Computed values

DFT (r2SCAN) run on orthorhombic Mn5Co6Al(100) slab (Cmmm) finished: work function = 4.45 eV
DFT (r2SCAN) run on tetragonal LaIr2Si2(001) slab (I4/mmm), another cut finished: work function = 2.27 eV
DFT (r2SCAN) run on orthorhombic TbRhAs(201) slab (Pnma) finished: work function = 3.56 eV
DFT (r2SCAN) run on ZrPd2Zn (Pmmn), (001) surface finished: work function = 4.30 eV
DFT (r2SCAN) run on trigonal CaTi2N3(01-13) slab (P-3m1) finished: work function = 2.43 eV
DFT (r2SCAN) run on hexagonal La5Pb3C(11-22) slab (P6_3/mcm) finished: work function = 3.09 eV
DFT (r2SCAN) run on orthorhombic Hf3ZnN(130) slab (Cmcm) finished: work function = 3.91 eV
DFT (r2SCAN) run on Zr6RuBi2 (P-62m), (10-10) surface finished: work function = 3.72 eV
DFT (r2SCAN) run on V2Pd3 (I4/mmm), (001) surface finished: work function = 4.33 eV
DFT (r2SCAN) run on Pd3Pt2Sb (Cmmm), (010) surface finished: work function = 4.56 eV
DFT (r2SCAN) run on Chevrel phase HoMo6Se8(10-11) slab finished: work function = 4.77 eV
DFT (PBEsol) run on monoclinic La3CoGe3(20-1) slab (C2/m), no spin finished: work function = 2.23 eV
DFT (r2SCAN) run on tetragonal Er2CuGa(111) slab (P4/mmm) finished: work function = 3.51 eV
DFT (r2SCAN) run on A15 Zr3Sn(100) slab finished: work function = 3.59 eV
r2SCAN+D4 run on TaSe5 (Cmcm), (041) surface finished: work function = 4.52 eV
r2SCAN+rVV10 run on tetragonal LaNi2In2(110) slab (I4/mmm), no spin finished: work function = 3.95 eV
DFT (r2SCAN) run on L21 Ru2VGe(211) slab finished: work function = 4.28 eV
DFT (r2SCAN) run on hexagonal MnFeGa(21-30) slab (P6_3/mmc) finished: work function = 4.48 eV
DFT (PBEsol) run on cubic BaRuGa3(110) slab (Pm-3m) finished: work function = 3.83 eV
DFT (r2SCAN) run on tetragonal LaIr2Al9(110) slab (I4_1/amd) finished: work function = 3.89 eV
DFT (r2SCAN) run on Sr2Pd (Pnma), (100) surface finished: work function = 2.62 eV
DFT (r2SCAN) run on tetragonal DyCu2Ge2(112) slab (I4/mmm) finished: work function = 4.39 eV
DFT (PBEsol) run on tetragonal ScTaGe(001) slab (P4/nmm) finished: work function = 2.76 eV
DFT (r2SCAN) run on orthorhombic BaAu2In2(113) slab (Pnma) finished: work function = 3.44 eV